First-principles data

- Al3As6In4Sb [Cm], Pb atom occupying an In lattice site (site 1 of 4), 1-in-12 replacement: r2SCAN a-axis lattice constant 7.362 angstrom, cell length b 4.248 angstrom, unit-cell parameter c 24.49 angstrom, mean distance between the dopant and its 4 nearest neighbours 2.783 angstrom, relative variation of the volume per atom 1.151 %
- TiNi2Te3 [P21/m], Zr substituting for Ti, 1 in 4: r2SCAN+rVV10 a-axis lattice constant 7.348 angstrom, cell length b 3.824 angstrom, unit-cell parameter c 10.17 angstrom, mean distance between the dopant and its 10 nearest neighbours 2.857 angstrom, relative variation of the volume per atom 1.681 %
- MgSc2Sn2 [P4/mbm]: r2SCAN a-axis lattice constant 7.445 angstrom, unit-cell parameter c 4.204 angstrom
- HfN6Ta5 [P-3m1], P atom occupying a N lattice site (site 3 of 3), 1-in-24 replacement: r2SCAN a-axis lattice constant 2.958 angstrom, unit-cell parameter c 17.69 angstrom, mean distance between the dopant and its 6 nearest neighbours 2.392 angstrom, relative variation of the volume per atom 2.247 %
- AsIn7PSb5 [P1]: r2SCAN a-axis lattice constant 4.524 angstrom, cell length b 7.840 angstrom, unit-cell parameter c 13.56 angstrom
- In6Zr [Fm-3m], Mg atom occupying an In lattice site, 1-in-24 replacement: r2SCAN a-axis lattice constant 8.875 angstrom, mean distance between the dopant and its 10 nearest neighbours 3.117 angstrom, relative variation of the volume per atom -0.701 %
- Ir3Mg2Ta2 [R-3m]: r2SCAN a-axis lattice constant 4.433 angstrom, unit-cell parameter c 21.71 angstrom
- AlIn3P4 [I-42m]: r2SCAN a-axis lattice constant 5.795 angstrom, unit-cell parameter c 11.56 angstrom